Computed values

crystal & space group & method & remark & net magnetization [μ_B/atom] \\
\hline
K$_{2}$CuF$_{2}$Br$_{2}$ & C2/m & r2SCAN+rVV10 & - & 0.14 \\
CrFe$_{5}$Pd$_{4}$ & Cmmm & DFT-PBEsol & doubtful & 1.08 \\